Simulation summary

At the ωB97M(2) with measured sublimation enthalpies level, the reaction MoOCl4(g) + 2 NH3(g) → Mo(s) + N2(g) + 4 HCl(g) + H2O(g) (remark: the same calculation in ωB97M-V missed its lab check) shows a reaction enthalpy at 298 K of 0.61 eV. At the ωB97M-V with measured sublimation enthalpies level, the reaction Rh(acac)(CO)2(g) + 27/2 O3(g) → Rh(s) + 7 CO2(g) + 27/2 O2(g) + 7/2 H2O(g) (acac: acetylacetonate) (remark: this method missed its lab check) shows a reaction enthalpy at 298 K of -55.86 eV. According to CCSD(T) with measured sublimation enthalpies, the reaction Ru(cymene)(tmm)(g) + 28 N2O(g) → Ru(s) + 14 CO2(g) + 10 H2(g) + 28 N2(g) (cymene: p-cymene, tmm: trimethylenemethane) has a reaction enthalpy at 298 K of -83.42 eV. According to CCSD(T) with measured sublimation enthalpies, the reaction Ir(EtCp)(cod)(g) + 15 (CH3)2NNH2(g) → Ir(s) + 15 CH3NCH2(g) + 15 HCN(g) + 51/2 H2(g) (cod: 1,5-cyclooctadiene) has a reaction enthalpy at 298 K of 18.63 eV. According to ωB97M(2) with measured sublimation enthalpies and rev-vdW-DF2's formation energy of the solid, the reaction Co(acac)2(g) + 2 SiH2I2(g) → CoSi2(s) + 2 CH3CCH(g) + 2 HCHO(g) + 2 CO(g) + H2(g) + 4 HI(g) (acac: acetylacetonate) (remark: the same calculation in ωB97M-V missed its lab check) has a reaction enthalpy at 298 K of 8.18 eV. At the ωB97M(2) with measured sublimation enthalpies level, the reaction Ni(tmeda)Cl2(g) + 2 Al(C2H5)3(g) → Ni(s) + 2 Al(C2H5)2Cl(g) + tmeda(g) + C2H4(g) + C2H6(g) (tmeda: tetramethylethylenediamine) (remark: the same calculation in ωB97M-V missed its lab check) shows a reaction enthalpy at 298 K of -0.85 eV. According to ωB97M-V with measured sublimation enthalpies and rev-vdW-DF2's formation energy of the solid, the reaction 7/2 [AlH(CH3)2]2(g) + 1/3 [CuI]3(g) → CuAl2(s) + 4 Al(CH3)3(g) + Al(CH3)2I(g) + 7/2 H2(g) (remark: this method missed its lab check) has a reaction enthalpy at 298 K of 0.92 eV. At the CCSD(T) with measured sublimation enthalpies and rev-vdW-DF2's formation energy of the solid level, the reaction 2 Ni(CO)4(g) + 3 SiH2Cl2(g) → Ni2Si(s) + 2 SiHCl3(g) + 8 CO(g) + 2 H2(g) shows a reaction enthalpy at 298 K of 1.72 eV. According to CCSD(T) with measured sublimation enthalpies and rev-vdW-DF2's formation energy of the solid, the reaction TaBr5(g) + 2 SiCl4(g) + 13/2 H2(g) → TaSi2(s) + 5 HBr(g) + 8 HCl(g) has a reaction enthalpy at 298 K of 7.79 eV. According to ωB97M-V with measured sublimation enthalpies and rev-vdW-DF2's formation energy of the solid, the reaction Mo((CH3)3CN)2(N(CH3)2)2(g) + 2 SiH4(g) → MoSi2(s) + (CH3)3CNH2(g) + CH3C(CH2)CH3(g) + 2 CH3NCH2(g) + 3 H2(g) + NH3(g) (remark: this method missed its lab check) has a reaction enthalpy at 298 K of -1.86 eV. According to ωB97M(2) with measured sublimation enthalpies and rev-vdW-DF2's formation energy of the solid, the reaction ScCp3(g) + 3 AlH3(N(CH3)3)(g) → Al3Sc(s) + 3 CpH(g) + 3 N(CH3)3(g) + 3 H2(g) (remark: the same calculation in ωB97M-V missed its lab check) has a reaction enthalpy at 298 K of 2.14 eV. At the CCSD(T) with measured sublimation enthalpies and rev-vdW-DF2's formation energy of the solid level, the reaction 5 Al(C2H5)3(g) + TiI4(g) → TiAl(s) + 4 Al(C2H5)2I(g) + 7/2 C2H4(g) + 7/2 C2H6(g) shows a reaction enthalpy at 298 K of -1.08 eV.